DFT results

harmonic transition-state theory on r2SCAN+rVV10//rev-vdW-DF2 gives the decomposition of adsorbed Al(N(CH$_{3}$)$_{2}$)2(Me-amd) to adsorbed Al(N(CH$_{3}$)$_{2}$)2 and adsorbed Me-amd on the Al/Sc-terminated (111) surface of Al$_{3}$Sc (Me-amd: N,N'-dimethylacetamidinate) (remark: the same calculation in rev-vdW-DF2 missed its lab check on barriers) a log10 of the forward rate constant in s⁻¹ (200 °C) of 7.8, a log10 of the forward rate constant in s⁻¹ (300 °C) of 8.6, a log10 of the forward rate constant in s⁻¹ (400 °C) of 9.1, a log10 of the backward rate constant in s⁻¹ (300 °C, per site at unit coverages) of 5.3 and a log10 of the reaction probability per collision from the gas (300 °C) of 0.0. harmonic transition-state theory on rev-vdW-DF2 predicts that the elementary step MoO* → Mo* + O* on Mo(110) in the presence of 7.1 preadsorbed C* per nm² (1.12 nm² surface supercell) (remark: this method missed its lab check on clean surfaces' barriers; the surface itself rearranges; the layer rearranges into a higher form than its reference, and a lower one may exist; the layer has a lower arrangement that the search missed; the search may have missed a lower arrangement of the layer; may include a further rebuilding of the surface; only an estimate, as no saddle converged) has a log10 of the forward rate constant in s⁻¹ (200 °C) of 3.3, a log10 of the forward rate constant in s⁻¹ (300 °C) of 5.0 and a log10 of the forward rate constant in s⁻¹ (400 °C) of 6.2. harmonic transition-state theory on RPBE//rev-vdW-DF2 predicts that CH$_{2}$CCH(a) → CHCCH(a) + H(a) on CoSi$_{2}$(110)-Co/Si has a log10 of the forward rate constant in s⁻¹ (200 °C) of 2.2, a log10 of the forward rate constant in s⁻¹ (300 °C) of 4.2, a log10 of the forward rate constant in s⁻¹ (400 °C) of 5.6 and a log10 of the backward rate constant in s⁻¹ (300 °C, per site at unit coverages) of 7.8. harmonic transition-state theory on rev-vdW-DF2 predicts that the surface reaction IrF$_{6}$(ads) + B(ads) → IrF$_{5}$(ads) + BF(ads) on Ir(211) (remark: this method missed its lab check on barriers) has a log10 of the forward rate constant in s⁻¹ (200 °C, per site at unit coverages) of 3.6, a log10 of the forward rate constant in s⁻¹ (300 °C, per site at unit coverages) of 5.1, a log10 of the forward rate constant in s⁻¹ (400 °C, per site at unit coverages) of 6.3 and a log10 of the backward rate constant in s⁻¹ (300 °C, per site at unit coverages) of -17.0. harmonic transition-state theory on rev-vdW-DF2 predicts that Mo(NH$_{2}$)Cl$_{5}$* decomposition to Mo(NH)Cl$_{5}$* + H* over Mo/N-terminated β-Mo$_{2}$N(001) (remark: this method missed its lab check on barriers) has a log10 of the forward rate constant in s⁻¹ (200 °C) of 2.3, a log10 of the forward rate constant in s⁻¹ (300 °C) of 4.3, a log10 of the forward rate constant in s⁻¹ (400 °C) of 5.7 and a log10 of the backward rate constant in s⁻¹ (300 °C, per site at unit coverages) of 3.2. harmonic transition-state theory on RPBE//rev-vdW-DF2 predicts that the reaction Ru(C6H6)(chd)* + O* → Ru(C6H6)* + cyclo[CH(O)CH2CH2CHCHCH]* on Ru(10-15) (chd: 1,3-cyclohexadiene) (remark: only an estimate, as no saddle converged) has a log10 of the forward rate constant in s⁻¹ (200 °C, per site at unit coverages) of -5.8, a log10 of the forward rate constant in s⁻¹ (300 °C, per site at unit coverages) of -2.4, a log10 of the forward rate constant in s⁻¹ (400 °C, per site at unit coverages) of 0.1 and a log10 of the backward rate constant in s⁻¹ (300 °C, per site at unit coverages) of -9.4. harmonic transition-state theory on optB88-vdW//rev-vdW-DF2 predicts that the formation of Al* and O* from AlO* on a RuAl(100) slab with Al termination (remark: the same calculation in rev-vdW-DF2 missed its lab check on barriers) has a log10 of the forward rate constant in s⁻¹ (200 °C) of 0.4, a log10 of the forward rate constant in s⁻¹ (300 °C) of 2.6, a log10 of the forward rate constant in s⁻¹ (400 °C) of 4.1 and a log10 of the backward rate constant in s⁻¹ (300 °C, per site at unit coverages) of 9.7. harmonic transition-state theory on rev-vdW-DF2 predicts that CHC(a) → C2(a) + H(a) on the Si-terminated (112) face of the tetragonal polymorph of MoSi$_{2}$ (remark: this method missed its lab check on barriers) has a log10 of the forward rate constant in s⁻¹ (200 °C) of -7.1, a log10 of the forward rate constant in s⁻¹ (300 °C) of -3.5, a log10 of the forward rate constant in s⁻¹ (400 °C) of -0.9 and a log10 of the backward rate constant in s⁻¹ (300 °C, per site at unit coverages) of 4.5. harmonic transition-state theory on r2SCAN+rVV10//rev-vdW-DF2 gives the reaction Al(C2H5)* + H* → Al* + C2H6* on Al-terminated γ-TiAl(110) (remark: the same calculation in rev-vdW-DF2 missed its lab check on barriers; the slab's lower magnetic state isn't used) a log10 of the forward rate constant in s⁻¹ (200 °C, per site at unit coverages) of -10.4, a log10 of the forward rate constant in s⁻¹ (300 °C, per site at unit coverages) of -6.3, a log10 of the forward rate constant in s⁻¹ (400 °C, per site at unit coverages) of -3.4 and a log10 of the backward rate constant in s⁻¹ (300 °C, per site at unit coverages) of 2.1. harmonic transition-state theory on rev-vdW-DF2 predicts that the reaction SiH2OC(CH3)(CHC(CH3)(O))* → acac* + SiH2* on Ni/Si-terminated NiSi(010) (axes b < a < c) (acac: acetylacetonate) (remark: this method missed its lab check on barriers) has a log10 of the forward rate constant in s⁻¹ (200 °C) of 11.7, a log10 of the forward rate constant in s⁻¹ (300 °C) of 11.9, a log10 of the forward rate constant in s⁻¹ (400 °C) of 12.1 and a log10 of the backward rate constant in s⁻¹ (300 °C, per site at unit coverages) of 7.5. harmonic transition-state theory on RPBE//rev-vdW-DF2 gives H loss from adsorbed H$_{2}$O to give OH* and H* on the Al/Ni termination of NiAl(110) after preadsorption of 10.7 O atoms nm⁻² (0.94 nm² surface supercell) (remark: the surface itself rearranges; the barrier may be too high, as the path starts above the reactants' lowest state) a log10 of the forward rate constant in s⁻¹ (200 °C) of 1.1, a log10 of the forward rate constant in s⁻¹ (300 °C) of 3.1 and a log10 of the forward rate constant in s⁻¹ (400 °C) of 4.6. harmonic transition-state theory on rev-vdW-DF2 predicts that C2* → 2 C* on the Rh(111) surface (remark: this method missed its lab check on barriers) has a log10 of the forward rate constant in s⁻¹ (200 °C) of 2.3, a log10 of the forward rate constant in s⁻¹ (300 °C) of 4.2, a log10 of the forward rate constant in s⁻¹ (400 °C) of 5.5 and a log10 of the backward rate constant in s⁻¹ (300 °C, per site at unit coverages) of -2.0. harmonic transition-state theory on RPBE//rev-vdW-DF2 gives Al(CH$_{2}$CHCH$_{2}$)(N(CH$_{3}$)$_{2}$)(a) → Al(CH$_{2}$CHCH$_{2}$)(a) + N(CH$_{3}$)$_{2}$(a) on mixed Al/Rh-terminated RhAl (110) a log10 of the forward rate constant in s⁻¹ (200 °C) of 4.8, a log10 of the forward rate constant in s⁻¹ (300 °C) of 6.3, a log10 of the forward rate constant in s⁻¹ (400 °C) of 7.4 and a log10 of the backward rate constant in s⁻¹ (300 °C, per site at unit coverages) of 10.3. harmonic transition-state theory on rev-vdW-DF2 gives the surface reaction CH$_{2}$CN(ads) + O(ads) → CHCN(ads) + OH(ads) on Co(0001) (remark: this method missed its lab check on barriers) a log10 of the forward rate constant in s⁻¹ (200 °C, per site at unit coverages) of 1.2, a log10 of the forward rate constant in s⁻¹ (300 °C, per site at unit coverages) of 3.2, a log10 of the forward rate constant in s⁻¹ (400 °C, per site at unit coverages) of 4.6 and a log10 of the backward rate constant in s⁻¹ (300 °C, per site at unit coverages) of 6.7. harmonic transition-state theory on RPBE//rev-vdW-DF2 gives the reaction SiF* → F* + Si* on Si-terminated C54-TiSi2(111) (remark: the surface itself rearranges) a log10 of the forward rate constant in s⁻¹ (200 °C) of 3.6, a log10 of the forward rate constant in s⁻¹ (300 °C) of 5.2, a log10 of the forward rate constant in s⁻¹ (400 °C) of 6.4 and a log10 of the backward rate constant in s⁻¹ (300 °C, per site at unit coverages) of 4.6. harmonic transition-state theory on optB88-vdW//rev-vdW-DF2 predicts that SiFN(CH$_{3}$)$_{2}$* → N(CH$_{3}$)$_{2}$* + SiF* on Si-terminated RhSi(011) (MnP-type, b < a < c) (remark: the same calculation in rev-vdW-DF2 missed its lab check on barriers) has a log10 of the forward rate constant in s⁻¹ (200 °C) of 6.8, a log10 of the forward rate constant in s⁻¹ (300 °C) of 8.0 and a log10 of the forward rate constant in s⁻¹ (400 °C) of 8.9.